Within optPBE-vdW, monoclinic Pd<sub>3</sub>Sr<sub>2</sub> (C2/c) is found to have a density of states within about 0.4 eV of the Fermi level of 0.320 states/eV per atom.
Pb on the Ge site (Pb<sub>Ge</sub>) (next to 4 Co) in orthorhombic Co<sub>3</sub>Ge<sub>4</sub>RuSr<sub>2</sub> (C222) (1 in 12) was studied in DFT (PBEsol) (remark: doubtful: it relaxed to a cell whose proportions differ from the given one's by over 8%), where its substitution energy equals 1.5 eV.
A neutral O vacancy (V<sub>O</sub>) in rhombohedral NbO<sub>3</sub>Sr (R-3c) (40-atom cell, from the pure elements) was studied in hybrid DFT (HSE06) (remark: doubtful: it includes the strain energy of another functional's geometry), where its formation energy equals 6.1 eV.
Within r2SCAN+SOC, Nb substituting for In (site 2 of 2) in Ti2In5 (P4/mbm) (5% Nb) is found to have a density of states within about 0.4 eV of the Fermi level of 0.667 states/eV per atom.
Within HSE06+D3(BJ), Sn on the Bi site (Sn<sub>Bi</sub>) in orthorhombic BiFS (Pnma) (1 in 8) is found to have a theoretical widest gap near the Fermi level of 0.980 eV, a theoretical gap between filled and empty levels of 0.625 eV, a net spin moment of the cell of 1 μB and a largest spin moment on one atom of 0.199 μB.
A (100)-oriented film of F<sub>6</sub>MnNaRb<sub>2</sub> (about 12 Å thick) was studied in DFT (PBEsol), where its electron affinity equals 4.2 eV.
a (100)-oriented orthorhombic AlCaCu surface (Pnma) (7.0 Å film) was studied in hybrid DFT (HSE06), where its theoretical band gap equals 0.0 eV.
a (11-20)-oriented hexagonal AlBaGa surface (P-6m2) (8.9 Å film) was studied in MACE-MPA-0 (machine-learned potential), where its surface energy equals 0.7 J/m².
a (11-20)-oriented hexagonal RbS<sub>4</sub>TlY<sub>2</sub> surface (P-6m2) (4.0 Å film) was studied in DFT (r2SCAN), where its theoretical band gap equals 3.2 eV.
Within DFT (r2SCAN), a (001)-oriented orthorhombic CoO<sub>3</sub>Rb<sub>2</sub> surface (Cmce) (13.0 Å film) (remark: not the ground state; doubtful: the cells may be in different spin or electronic states, so their differences needn't come from the stated change) is found to have a theoretical band gap of 0.4 eV.
Within PET-OMat-S (machine-learned potential), Sb substituting for Te (site 5 of 5) in Zn8Se3Te5 (P3m1) (1 in 15) is found to have a substitution energy of 1.4 eV.
a (010)-oriented monoclinic ordered Mg<sub>0.5</sub>Cd<sub>0.5</sub>S<sub>0.25</sub>Te<sub>0.75</sub> surface (Cm) (11.1 Å film) was studied in DFT (PBEsol), where its electron affinity equals 3.8 eV.
A neutral Te-on-Se antisite (Te<sub>Se</sub>) (site 5 of 5) in monoclinic Cd<sub>4</sub>Hg<sub>2</sub>Se<sub>5</sub>Te (Cm) (36-atom cell) was studied in DFT (r2SCAN), where its mean outward shift of the defect site's first shell of neighbours equals 0.130 Å and its largest shift of a host atom equals 0.145 Å.
monoclinic AsP<sub>2</sub>Se<sub>6</sub>Sn<sub>6</sub> (C2/m) was studied in rev-vdW-DF2, where its density equals 5.891 g/cm³, its mean distance to the nearest neighbour equals 2.743 Å, its lattice constant a equals 6.818 Å, its lattice constant b equals 11.81 Å, its lattice constant c equals 9.541 Å and its β of the conventional cell equals 103.8 °.
Within hybrid DFT (HSE06), monoclinic CdIn<sub>2</sub>S<sub>2</sub>Se<sub>2</sub> (C2) is found to have a theoretical widest gap near the Fermi level of 2.142 eV and a theoretical gap between filled and empty levels of 2.142 eV. As measured, CdIn2S2Se2 (phase not stated) has a band gap of 1.95 eV (298 K).
Within PET-MAD-S 1.6 (machine-learned potential), the neutral Sn self-interstitial (Sn<sub>i</sub>) in rhombohedral CdCl<sub>6</sub>Sn (R-3) (32-atom cell, from the pure elements) is found to have a formation energy of 0.5 eV.